monoclinic MoS$_{8}$Sn$_{2}$Zr (space group C2/m), +1.2% [100] uniaxial strain by DFT-PBEsol -> D(E) averaged from about 0.4 eV below to about 0.4 eV above E$_{F}$ 0.461 states/eV per atom, energy difference ΔE with respect to the unstrained lattice 0.557 meV atom⁻¹, uniaxial tensile stress (negative in compression) 0.794 GPa
cubic F$_{2}$Pd (space group Pa$\bar{3}$) by BEEF-vdW -> D(E) averaged from about 0.4 eV below to about 0.4 eV above E$_{F}$ 0.825 states/eV per atom
monoclinic As$_{5}$La$_{6}$P (space group C2/m), [001]–[010] shear strain: +1.5% by DFT-PBEsol -> D(E) averaged from about 0.4 eV below to about 0.4 eV above E$_{F}$ 0.179 states/eV per atom, energy difference ΔE with respect to the unstrained lattice 0.881 meV atom⁻¹, τ 0.663 GPa
orthorhombic MoReS$_{2}$Te$_{2}$ (space group Imm2), ε$_{biax}$ = -0.8% in the (001) plane by DFT-PBEsol -> D(E) averaged from about 0.4 eV below to about 0.4 eV above E$_{F}$ 0.405 states/eV per atom, energy difference ΔE with respect to the unstrained lattice 0.963 meV atom⁻¹, mean in-plane stress (negative in compression) -0.828 GPa